According to r2SCAN, ZnSnAsP (space group R3m, no. 160) has a mean phonon frequency of 182 cm-1, a Debye temperature of the mean phonon frequency of 349 K, a widest phonon gap of 77 cm-1, a zero point energy of 33.9 meV/atom and an isochoric specific heat at 298 K of 0.318 J/(g K).
At the r2SCAN level, NdEr3S6 (space group P2_1/m, no. 11) shows a mean phonon frequency (Nd) of 111 cm-1, a mean phonon frequency (Er) of 106 cm-1 and a mean phonon frequency (S) of 238 cm-1.
At the r²SCAN+rVV10 level, Ca5GeBr12 (space group C2/m, no. 12) shows a mean phonon frequency (Ca) of 178 cm-1, a mean phonon frequency (Ge) of 109 cm-1 and a mean phonon frequency (Br) of 97 cm-1.
According to r²SCAN+rVV10, K2HgSnSe4 (space group I-42m, no. 121) has a mean phonon frequency (K) of 110 cm-1, a mean phonon frequency (Hg) of 58 cm-1, a mean phonon frequency (Sn) of 144 cm-1 and a mean phonon frequency (Se) of 127 cm-1.
At the r2SCAN level, MnCrVS4 (space group Cm, no. 8) shows a mean phonon frequency of 234 cm-1, a Debye temperature of the mean phonon frequency of 449 K, a widest phonon gap of 0 cm-1, a zero point energy of 43.5 meV/atom and an isochoric specific heat at 298 K of 0.544 J/(g K).
At the r2SCAN level, CaY4Si3O13 (space group P6_3, no. 173) shows a mean phonon frequency (Ca) of 214 cm-1, a mean phonon frequency (Y) of 181 cm-1, a mean phonon frequency (Si) of 604 cm-1 and a mean phonon frequency (O) of 469 cm-1.
According to r²SCAN+rVV10, BaMg5Bi4 (space group P-3m1, no. 164) has a mean phonon frequency (Ba) of 82 cm-1, a mean phonon frequency (Mg) of 186 cm-1 and a mean phonon frequency (Bi) of 70 cm-1.
According to r2SCAN, Sr2YAlS5 (space group Cmc2_1, no. 36) has a mean phonon frequency (Sr) of 109 cm-1, a mean phonon frequency (Y) of 154 cm-1, a mean phonon frequency (Al) of 320 cm-1 and a mean phonon frequency (S) of 228 cm-1.
At the r²SCAN+rVV10 level, ZrCl4 (space group P2/c, no. 13) shows a mean phonon frequency (Zr) of 179 cm-1 and a mean phonon frequency (Cl) of 177 cm-1.
At the r²SCAN+U level, Co2(OH)3Br (space group C2/m, no. 12) shows a mean phonon frequency (Co) of 187 cm-1, a mean phonon frequency (O) of 428 cm-1, a mean phonon frequency (H) of 1664 cm-1 and a mean phonon frequency (Br) of 110 cm-1.
According to r²SCAN+rVV10, RbMnSb (space group P4/nmm, no. 129) has a mean phonon frequency (Rb) of 78 cm-1, a mean phonon frequency (Mn) of 145 cm-1 and a mean phonon frequency (Sb) of 105 cm-1.
At the r2SCAN level, HfFeRuSn (space group F-43m, no. 216) shows a mean phonon frequency of 173 cm-1, a Debye temperature of the mean phonon frequency of 331 K, a widest phonon gap of 0 cm-1, a zero point energy of 32.1 meV/atom and an isochoric specific heat at 298 K of 0.207 J/(g K).
According to r²SCAN+rVV10, Ag2HgGeTe4 (space group I-4, no. 82) has a mean phonon frequency of 103 cm-1, a Debye temperature of the mean phonon frequency of 197 K, a widest phonon gap of 53 cm-1, a zero point energy of 19.1 meV/atom and an isochoric specific heat at 298 K of 0.194 J/(g K).
At the r2SCAN level, ScAg2 (space group I4/mmm, no. 139) shows a mean phonon frequency (Sc) of 198 cm-1 and a mean phonon frequency (Ag) of 104 cm-1.
At the r2SCAN level, ZnIn2SnP4 (space group I-42m, no. 121) shows a mean phonon frequency (Zn) of 143 cm-1, a mean phonon frequency (In) of 124 cm-1, a mean phonon frequency (Sn) of 136 cm-1 and a mean phonon frequency (P) of 293 cm-1.
According to r2SCAN, Y4N2SeS2 (space group C2/m, no. 12) has a mean phonon frequency (Y) of 170 cm-1, a mean phonon frequency (N) of 466 cm-1, a mean phonon frequency (Se) of 159 cm-1 and a mean phonon frequency (S) of 211 cm-1.
According to r²SCAN+rVV10, SrAl2Sb2 (space group R-3m) has a mean phonon frequency of 166 cm-1, a Debye temperature of the mean phonon frequency of 318 K, a widest phonon gap of 120 cm-1, a zero point energy of 30.8 meV/atom and an isochoric specific heat at 298 K of 0.302 J/(g K).
According to r2SCAN, HgCd(SCN)4 (space group I-4) has a mean phonon frequency (Hg) of 57 cm-1, a mean phonon frequency (Cd) of 106 cm-1, a mean phonon frequency (C) of 748 cm-1, a mean phonon frequency (N) of 539 cm-1 and a mean phonon frequency (S) of 242 cm-1.
According to r2SCAN, Sr2EuRuO6 (space group P2_1/c, no. 14) has a mean phonon frequency (Sr) of 125 cm-1, a mean phonon frequency (Eu) of 149 cm-1, a mean phonon frequency (Ru) of 263 cm-1 and a mean phonon frequency (O) of 376 cm-1.
According to r²SCAN+U, Ag2NiRhF8 (space group P2/m) has a mean phonon frequency of 249 cm-1, a Debye temperature of the mean phonon frequency of 477 K, a widest phonon gap of 32 cm-1, a zero point energy of 46.2 meV/atom and an isochoric specific heat at 298 K of 0.488 J/(g K).
At the r2SCAN level, wadsleyite (Mg2SiO4) shows a mean phonon frequency (Mg) of 350 cm-1, a mean phonon frequency (Si) of 577 cm-1 and a mean phonon frequency (O) of 515 cm-1.
At the r²SCAN+U level, K2NiF4-type Sr2MnO4 shows a mean phonon frequency (Sr) of 153 cm-1, a mean phonon frequency (Mn) of 329 cm-1 and a mean phonon frequency (O) of 394 cm-1.
According to r2SCAN, La2Hf2O5Se2 (space group I4/mmm, no. 139) has a mean phonon frequency (La) of 132 cm-1, a mean phonon frequency (Hf) of 165 cm-1, a mean phonon frequency (O) of 398 cm-1 and a mean phonon frequency (Se) of 147 cm-1.
According to r²SCAN+U, Sr2Ni(SeO3)3 (space group P-1, no. 2) has a mean phonon frequency (Sr) of 126 cm-1, a mean phonon frequency (Ni) of 209 cm-1, a mean phonon frequency (Se) of 259 cm-1 and a mean phonon frequency (O) of 419 cm-1.